rev-vdW-DF2 predicts that monoclinic Nb2ReSe8Sn in Cm (remark: doubtful: the cell and its end members may not have kept one structure) has a ΔE_mix vs. Cm Nb3ReSe8 and Cm Sn3ReSe8 of 31.05 meV/atom.